Simulation summary

Compound, Space group, System, Theory, Remark, Result
MgZnSSe, P3m1, +1.5% biaxial strain in the (0001) plane, PET-OMAD-S (machine-learned potential), -, E_strained − E_unstrained 3.167 meV per atom; ⟨σ∥⟩ (tension positive) 1.467 GPa
MgCoO2, Pmc21, "-2.25% biaxial strain in the (001) plane, other dimensions held", PBEsol, doubtful, E_strained − E_unstrained 11.96 meV per atom
indium gallium nitride InGa₅N₆, Cm, "+3% [100] uniaxial strain, lateral dimensions fixed", MACE-MPA-0 (machine-learned potential), -, E_strained − E_unstrained 9.428 meV per atom; axial stress under uniaxial loading (tensile positive) 7.983 GPa
ordered Mg₀.₂₅Cd₀.₂₅Zn₀.₅Te, Cm, -1.5% equibiaxial strain in (001), PET-OMAD-S (machine-learned potential), -, E_strained − E_unstrained 2.604 meV per atom; ⟨σ∥⟩ (tension positive) -0.918 GPa
Ru-Mo compound Ru₁₁Mo, Pmm2, +1% axial strain in the [100] direction, CHGNet 0.3.0 (machine-learned potential), -, E_strained − E_unstrained 0.586 meV per atom; axial stress under uniaxial loading (tensile positive) 1.338 GPa
wurtzite aluminum nitride, P6₃mc, "+2.4% [112̄0] uniaxial strain, lateral dimensions fixed", PET-OMAD-S (machine-learned potential), -, E_strained − E_unstrained 6.660 meV per atom; axial stress under uniaxial loading (tensile positive) 8.299 GPa
SrCa3F8, Pm-3m, "+3% uniaxial strain along [111], other dimensions held", MACE-MPA-0 (machine-learned potential), -, E_strained − E_unstrained 4.149 meV per atom; axial stress under uniaxial loading (tensile positive) 2.877 GPa
WZ aluminum arsenide, -, applied [0001]–[112̄0] shear of +1.5%, PBEsol, -, E_strained − E_unstrained 0.499 meV per atom; shearing stress (τ) 0.466 GPa
Ni-Fe compound NiFe, R3̄m, +0.5% equibiaxial strain in (0001), EAM (force field), -, E_strained − E_unstrained 0.630 meV per atom; ⟨σ∥⟩ (tension positive) 1.871 GPa
LaCu2Si2, I4/mmm, +4.5% uniaxial strain along [110], PET-OMAD-S (machine-learned potential), -, E_strained − E_unstrained 12.91 meV per atom; axial stress under uniaxial loading (tensile positive) 5.384 GPa
ordered WSe₁.₂₅Te₀.₇₅, P3m1, -2.4% equibiaxial strain in (0001), PET-OMAD-S+D3(BJ) (machine-learned potential), -, E_strained − E_unstrained 17.09 meV per atom; ⟨σ∥⟩ (tension positive) -5.740 GPa
HfGeSi2O8, Pm, +1.5% biaxial strain in the (010) plane, PET-OMAD-S (machine-learned potential), -, E_strained − E_unstrained 5.765 meV per atom; ⟨σ∥⟩ (tension positive) 6.356 GPa
ordered Mg₀.₅Zn₀.₅O, Pmn2₁, "-2.4% [001] uniaxial strain, lateral dimensions fixed", PBE, -, E_strained − E_unstrained 3.742 meV per atom; axial stress under uniaxial loading (tensile positive) -4.077 GPa
WTe₂ (tungsten telluride), -, "two-dimensional (2D) nanosheet, +1.5% uniaxial strain along the shortest lattice vector", Stillinger-Weber (force field), -, "E_strained − E_unstrained 2.123 meV per atom; in-plane uniaxial stress (+ tensile, − compressive) 1.221 N/m"
ScGe₂SbTe₅, P3m1, +0.5% axial strain in the [11̄00] direction, rev-vdW-DF2, -, E_strained − E_unstrained 0.125 meV per atom; axial stress under uniaxial loading (tensile positive) 0.298 GPa
ordered InTe₀.₅Se₀.₂₅S₀.₂₅, P3m1, -1% equibiaxial strain in (0001), LDA, -, E_strained − E_unstrained 1.405 meV per atom; ⟨σ∥⟩ (tension positive) -0.743 GPa